DFT results

According to DFT (PBEsol), the band of the Si-O stretch of O bonded to Si and Zn (one mode per cell) at the reacting site after the step O-SiMe3* + ZnEt2 → O-ZnEt* + SiMe3Et (earlier: SiMe3(NMe2) binds at O-H and loses NMe2 as HNMe2) on α-cristobalite SiO2(101) with 4.9 single silanols per nm² (1.6 nm² cell) (remark: such values missed their lab check in r2SCAN+rVV10; the product may have lower forms) has a harmonic wavenumber of 1067 cm-1.

According to rev-vdW-DF2, the band of the Si-H stretch of SiH bonded to three Si (2 modes per cell) beside the reacting site before the step BH3(g) → BH2* + H* (at two bonded surface atoms (bare Si and bare Si)) on otherwise H-saturated Si(110) surface (A_cell = 1.3 nm²) has a harmonic wavenumber (intensity-weighted mean) of 2058 cm-1.